Computed values

* CeGa₃B₃ (R3m): PBEsol E_form 0.17 eV/atom
* SbTaC2 (R3m): PBE+D3(BJ) E_form 0.60 eV/atom